Calculated properties

crystal, symmetry, case, functional, remark, work function [eV]
VCo3Ga2, P4/mmm, "(101) surface, 10.4 Å film", vdW-DF2, -, 4.6
Hf3 Mo2 Pd1(010) slab, Cmmm, 13.7 Å film, HISS, -, 4.6
Cu2TiTe3, P21/m, "sheet, 2 layers", r²SCAN+SOC, -, 4.5
Al1 Mg3 Zn1(001) slab, C2/m, 8.3 Å film, rev-vdW-DF2, -, 4.0
Ag1 Rh2 Sn4(10-11) slab, R-3m, 7.3 Å film, r²SCAN+D3(BJ), -, 4.4
Ga2 V1 Zr6, -, "thin (10-10)-oriented layer, about 13 Å thick (on the ordered crystal's own axes), with Sn for the outermost Ga", HISS, -, 3.9
Rh3 Zn2 Zr1(10-10) slab, P-3m1, 3.8 Å film, HSE06 hybrid DFT, -, 4.0
Y4Al2O, I4/mmm, "(100) surface, 6.8 Å film", DFT (PBEsol), -, 3.0
Hf2 N3 V1(10-10) slab, P-3m1, 5.4 Å film, r2SCAN meta-GGA, doubtful, 3.5
Cu1 Pt4 Sn1(100) slab, C2/m, 8.8 Å film, r2SCAN meta-GGA, -, 5.1
Fe1 Ga4 Rh5(110) slab, P4/mmm, 6.3 Å film, r2SCAN meta-GGA, -, 4.8
Ag1 Au8 Zn6, -, "thin (0001)-oriented layer, about 11 Å thick (on the ordered crystal's own axes)", DFT (PBEsol), "doubtful: the k-mesh, or the interpolation on it, may be too coarse", 4.7
Nb5 V1(110) slab, C2/m, 6.1 Å film, r²SCAN+SOC, -, 3.5
Mo2CoNiSi2, R3m, "(11-20) surface, 3.9 Å film", DFT (PBEsol), -, 4.8
Ti3 W4(0001) slab, R-3m, 12.7 Å film, HSE06 hybrid DFT, -, 4.5
Mn1 Rh4 Ti5(110) slab, P4/mmm, 4.2 Å film, HSE06 hybrid DFT, -, 4.2
Mo1 Rh1 Ta1 Ti1(110) slab, F-43m, 6.6 Å film, DFT (PBEsol), -, 4.6
Cu2 In3 Mg3 Rh1(10-10) slab, P-62m, 19.7 Å film, DFT (PBEsol), -, 4.1
Co2 Rh7(0001) slab, P-31m, 12.8 Å film, r²SCAN+rVV10, not the ground state, 5.1
Rh1 Ru1 V1 Zn1(110) slab, F-43m, 4.2 Å film, HSE06 hybrid DFT, -, 4.8
Co3 Si1 U2(10-10) slab, P6₃/mmc, 8.7 Å film, DFT (PBEsol), -, 3.5
P2 Rh1 Ru1 Sr1(100) slab, I-4m2, 7.9 Å film, vdW-DF3-opt2, -, 4.4
Pd1 Sr2(001) slab, Pnma, 14.5 Å film, r2SCAN meta-GGA, -, 2.5
Ca1 Ga2 Pt1(010) slab, Cmcm, 5.0 Å film, r2SCAN meta-GGA, -, 2.9
Au1 In4 Ni2(10-11) slab, R-3m, 7.2 Å film, HSE12s, -, 4.0
V5W4Ru, -, "(101) film, about 9 Å thick ({510} on the underlying cubic axes)", MS-PBEl, -, 3.7
CoPd3Ni4, I4/mmm, "(100) surface, 9.2 Å film", HSE06 hybrid DFT, "doubtful: the cells may be in different spin or electronic states, so their differences needn't come from the stated change", 4.4
NaCa3Bi2H, Immm, "(100) surface, 11.5 Å film", DFT-LDA, -, 3.4
SiP₂ (silicon diphosphide), -, "S_P center (site 2 of 4) in a sheet, 1 in 32", PBEsol+D3, doubtful, 4.3
Au1 Y3 Zn2(110) slab, P4/mmm, 10.0 Å film, WC, -, 2.8
TaRuCoGa, F-43m, "(110) surface, 8.5 Å film", HSE06 hybrid DFT, doubtful, 4.4
Ba1 Hg2(110) slab, Imma, 10.8 Å film, r²SCAN+D3(BJ)+SOC, -, 2.8